Simulation summary

Crystal; Symmetry; Method; Remark; Result
VW3; Immm; DFT (PBEsol); -; "shear modulus (Hill average) 129.2 GPa; Young's modulus (Hill average) 338.2 GPa; Poisson's ratio (Hill average) 0.309; longitudinal speed of sound in a polycrystal 5.289 km/s; transverse speed of sound in a polycrystal 2.783 km/s; elastic Debye temperature 375.7 K"
La₂AgAuGa₄; Amm2, No. 38; PET-OMat-S (machine-learned potential); -; "shear modulus (Hill average) 38.17 GPa; Young's modulus (Hill average) 96.59 GPa; highest zone-centre vibration of the computed cell 198.0 cm⁻¹; energy of mixing from LaAuGa2 and LaAgGa2 in the Cmcm structure 2.661 meV/atom; Poisson's ratio (Hill average) 0.265; longitudinal speed of sound in a polycrystal 3.798 km/s"
Ga6Te5Se; Cm; MACE-MPA-0+D3(BJ) (machine-learned potential); -; "shear modulus (Hill average) 16.93 GPa; Young's modulus (Hill average) 42.52 GPa; Poisson's ratio (Hill average) 0.256"
Ag₂ZnSiTe₄; I4̄, No. 82; PET-OMat-S (machine-learned potential); -; "shear modulus (Hill average) 15.83 GPa; Young's modulus (Hill average) 42.10 GPa; elastic constant C11 56.60 GPa; elastic constant C12 35.14 GPa; elastic constant C13 34.60 GPa; elastic constant C33 50.28 GPa"
Ti5Ni3; Im-3m; MACE-MPA-0 (machine-learned potential); -; "shear modulus (Hill average) 38.23 GPa; Young's modulus (Hill average) 104.7 GPa; elastic constant C11 176.7 GPa; elastic constant C12 112.5 GPa; elastic constant C44 42.98 GPa; Poisson's ratio (Hill average) 0.370"
AuSbTe; C2/c, No. 15; DFT (PBEsol); doubtful: it relaxed to a cell whose proportions differ from the given one's by over 8%; "shear modulus (Hill average) 23.50 GPa; Young's modulus (Hill average) 59.11 GPa; Poisson's ratio (Hill average) 0.257; longitudinal speed of sound in a polycrystal 2.747 km/s; transverse speed of sound in a polycrystal 1.570 km/s; elastic Debye temperature 175.5 K"
Na₂Li₂HfO₄; C2/m, No. 12; SevenNet-l3i5+D3(BJ) (machine-learned potential); -; "shear modulus (Hill average) 45.21 GPa; Young's modulus (Hill average) 113.0 GPa; Poisson's ratio (Hill average) 0.250; longitudinal speed of sound in a polycrystal 5.355 km/s; transverse speed of sound in a polycrystal 3.092 km/s; elastic Debye temperature 449.0 K"
Mo₆Ag; Fmmm, No. 69; PET-OMAD-S (machine-learned potential); -; "shear modulus (Hill average) 48.32 GPa; Young's modulus (Hill average) 135.4 GPa; Poisson's ratio (Hill average) 0.402; longitudinal speed of sound in a polycrystal 5.299 km/s; transverse speed of sound in a polycrystal 2.149 km/s; elastic Debye temperature 290.6 K"
MgYbGa4; P-6m2; SevenNet-0 (machine-learned potential); -; "shear modulus (Hill average) 12.67 GPa; Young's modulus (Hill average) 35.01 GPa; elastic constant C11 70.39 GPa; elastic constant C12 51.43 GPa; elastic constant C13 38.29 GPa; elastic constant C33 56.11 GPa"
PdNiGe₂; P2₁/m, No. 11; MACE-MPA-0 (machine-learned potential); -; "shear modulus (Hill average) 42.31 GPa; Young's modulus (Hill average) 113.0 GPa; Poisson's ratio (Hill average) 0.335; longitudinal speed of sound in a polycrystal 4.477 km/s; transverse speed of sound in a polycrystal 2.230 km/s; elastic Debye temperature 301.1 K"
In₅AlAs₆; R3, No. 146; PET-OMAD-S (machine-learned potential); -; "shear modulus (Hill average) 25.51 GPa; Young's modulus (Hill average) 66.34 GPa; elastic constant C11 91.39 GPa; elastic constant C12 43.07 GPa; elastic constant C13 30.42 GPa; elastic constant C33 106.9 GPa"
ScPt₂Si; Cmcm, No. 63; PET-OMAD-S (machine-learned potential); -; "shear modulus (Hill average) 79.25 GPa; Young's modulus (Hill average) 207.3 GPa; Poisson's ratio (Hill average) 0.308; longitudinal speed of sound in a polycrystal 4.817 km/s; transverse speed of sound in a polycrystal 2.536 km/s; elastic Debye temperature 337.8 K"